Computed values

compound; space group; case; functional; remark; result; measured
LuInAl2O6; R3; -; MACE-MPA-0 (machine-learned potential); -; "shear modulus (VRH average) 88.69 GPa; polycrystalline Young's modulus (Hill) 223.5 GPa; frequency of the highest optical mode at Γ in the computed cell 674.1 cm⁻¹; energy relative to the composition-weighted average of InAlO3 and LuAlO3 in their R3c forms 5.448 meV atom⁻¹; VRH Poisson's ratio 0.260; polycrystalline longitudinal elastic wave velocity vl 6.276 km s⁻¹"; -
MnFeCo(100) surface; Fmm2; 4.1 Å thick film; GGA-PBE; doubtful; surface energy 2.6 J/m^2; -
Mg5ZnO6; Cmmm; point defect Au_Mg (site 3 of 3), 1/20 substitution; GGA-PBEsol; -; "total magnetic moment per cell 1 μ_B; maximum site-projected spin moment 0.488 μ_B"; -
Zr4PtPd3Si3Ge; Pm; -; GGA-PBE; -; "average distance between Si and its 9 nearest neighbours 2.684 angstrom; average distance between Ge and its 9 nearest neighbours 2.721 angstrom"; -
ordered Ge0.25Si0.75O2; Cmmm; -; r²SCAN; -; "calculated largest Eg near the Fermi energy 4.833 eV; calculated highest occupied to lowest unoccupied eigenvalue gap 4.833 eV"; -
GeBi2Te4; R-3m; -; rVV10; -; formation energy -0.2 eV/atom; formation enthalpy = -114 kJ/mol
ordered Si0.5Sn0.5(010) surface; Cm; H-capped slab of thickness 6.3 Å; r²SCAN; -; electron affinity (EA) 3.4 eV; -
CuAu3(111) surface; Pm-3m; 4.6 Å thick film; r²SCAN; doubtful: it includes the strain energy of another functional's geometry; surface energy 0.8 J/m^2; -
NaLaO2 (sodium lanthanum oxide); I4_1/amd; (110) surface plane, 5.1 Å thick film; PBE+rVV10L; -; IP 3.1 eV; -
ordered WTaSe0.5S0.5Te3; Pm; -; WC; -; "DOS near EF (about ±0.4 eV) 0.443 states/eV per atom; energy relative to the composition-weighted average of WTaSeTe3 and WTaSTe3 in their Pm forms 4.126 meV atom⁻¹"; -
ordered Ba0.5Ca0.5NbO3; P4/mmm; -; r²SCAN; -; "unit-cell edge length a 4.047 angstrom; cell parameter along the c axis 8.099 angstrom; theoretical density 5.749 g/cm^3; ⟨dNN⟩ 2.176 angstrom; average distance between Ca and its 12 nearest neighbours 2.820 angstrom"; -
ordered Hf0.5Zr0.5S2; C2/m; -; GGA-PBEsol; -; calculated minimum direct band gap 0.628 eV; -